Calculated properties

Crystal  System  Theory  Remark  Result
gaseous Sc(Me-amd)3  10 Pa in 100 Pa of N2, Me-amd: N,N'-dimethylacetamidinate  unimolecular rate theory on PBE0-D3(BJ)  the same calculation in ωB97M-V missed its lab check on main-group rates  log10 of the upper limit to the total single-step unimolecular decomposition rate in s⁻¹ at 100 °C -18.9; log10 of the upper limit to the total single-step unimolecular decomposition rate in s⁻¹ at 200 °C -10.9; log10 of the upper limit to the total single-step unimolecular decomposition rate in s⁻¹ at 300 °C -5.7; log10 of the upper limit to the total single-step unimolecular decomposition rate in s⁻¹ at 400 °C -2.0
gaseous AlH2(iPr-amd)  10 Pa in 100 Pa of N2, iPr-amd: N,N'-diisopropylacetamidinate  unimolecular rate theory on r²SCAN-D4//PBE0-D3(BJ)  the same calculation in ωB97M-V missed its lab check on main-group rates; a structure keeps a stray imaginary mode  log10 of the upper limit to the total single-step unimolecular decomposition rate in s⁻¹ at 400 °C -1.9